DFT results

When a Si atom (bonded to 1 F at 1.61 Å and 3 Si at 2.36 to 2.42 Å; bonded to the added F; 0.8 Å into the Si from the interface) at a Si dangling bond (backed by three Si) with added F (charge 0; 0.1 Å into the Si from the interface) in a stack of SiO<sub>2</sub> film on the Si(001) substrate in model 3 is calculated with PBEsol ΔSCF on HSE06 geometries (remark: atoms' shifts narrowly missed their lab check; one small model of the interface; the frozen core made Si's shifts 12% too large in test molecules), the Si 2p core-level shift relative to the same atom in the defect-free structure is 0.98 eV, the initial-state component of the Si 2p CLS vs. the same atom in the defect-free cell is 0.86 eV and the Si 2p chemical shift due to final-state effects, relative to the same atom in the defect-free system is 0.12 eV.
When the Al–Cu complex (Al<sub>Si</sub>–Cu<sub>i</sub>) in Si (charge 0, atom: Si with 3 Si at 2.35 to 2.37 Å, 1 Al at 2.47 Å and 1 Cu at 2.66 Å, 2.5 Å from the defect) is calculated with HSE06 ΔSCF on r2SCAN geometries (remark: such values missed their lab check; one k-point can split like atoms by about 0.3 eV; the frozen core may make Si's shifts 10 to 20% too large), the E<sub>B</sub>(Si 2p) − E<sub>B</sub>(Si 2p, perfect crystal) is -0.33 eV.